Simulation summary

formula, case, theory, remark, E_ads of the molecule (negative = bound) [eV]
H-terminated Si₀.₅Ge₀.₅(100)-(2×1) (one H per dimer atom), "BCl3 adsorbed, 1.22 nm² supercell", r2SCAN+rVV10, not checked against measurements; one random arrangement of the alloy, -0.29